DFT results

[HSE03] MgZnTe₂ [P3m1, #156], +0.8% biaxial strain in the (0001) plane: calculated direct gap Eg,dir = 1.996 eV
[DFT (PBE)] Ba₂TiMnSb₄ [I4̄m2, #119] (remark: doubtful): a = 4.449 Å, lattice parameter c = 24.89 Å, density = 5.828 g/cm3, average nearest-neighbour interatomic distance = 3.056 Å, shortest Sb–neighbor distance in the first coordination shell = 2.759 Å, maximum distance from Sb to its first-shell neighbors = 3.146 Å
[DFT (LDA)] SnCd₃Zn₂O₆ [P3m1, #156] (remark: doubtful: it includes the strain energy of another functional's geometry): ΔEf = -1.16 eV/atom
[DFT (PBE)] LiPF6 [R-3], +3% biaxial strain in the (0001) plane: calculated band gap Eg = 7.48 eV
[MACE-MPA-0 (machine-learned potential)] CV₂ [P3̄m1, #164], +2.25% biaxial strain in the (0001) plane (remark: without LO-TO splitting): maximum zone-center phonon frequency (no LO-TO splitting) = 538 cm⁻¹
[DFT (PBEsol)] HfSi2Ge3 [I-4m2] (remark: without LO-TO splitting): maximum zone-center phonon frequency (no LO-TO splitting) = 362 cm⁻¹
[DFT (PBE)] HfSiO4 [Cmmm]: compression modulus = 237 GPa
[SevenNet-l3i5 (machine-learned potential)] Ta₆BSi₂ [P6̄2m, #189] (remark: without LO-TO splitting): maximum zone-center phonon frequency (no LO-TO splitting) = 479 cm⁻¹